Q: What does r²SCAN on r²SCAN+rVV10 geometries give for a surface Si atom (bonded to 2 Si and 3 Ti, and to C of the adsorbate; 0.1 Å below the adsorbate-free surface's top heavy atom) beside intact adsorbed CH2 on TiSi2(001) (Strukturbericht C54, clean surface) (adsorption density 0.64 nm⁻²) (remark: the thin slab distorts; the surface is metastable, as it has a lower form)?
A: The Si Bader charge (ground state) is 0.18 e and the q_Bader(Si) with the core hole (hole charge included) is -0.57 e.

Q: What does r²SCAN give for a Cl atom occupying a C lattice site adjacent to a B atom occupying a C lattice site in 4H-silicon carbide (#186) (4H, q = 0, C site with 4 Si at 1.88–1.90 Å and C site with 4 Si at 1.89 Å)?
A: The Bader effective charge of an individual Si atom at a distance of 3.7 Å from the defect center is 1.95 e, the Bader effective charge of an individual C atom at a distance of 3.9 Å from the defect center is -2.74 e, the average Bader charge of 3 C atoms 4.1 Å from the defect center is -2.74 e, the Bader charge on a single C atom at 4.5 Å from the defect centre, the lower of 2 distinct values there is -2.81 e, the Bader charge on a single C atom at 4.5 Å from the defect centre, the higher of 2 distinct values there is -2.75 e and the Bader effective charge of an individual C atom at a distance of 4.7 Å from the defect center is -2.73 e.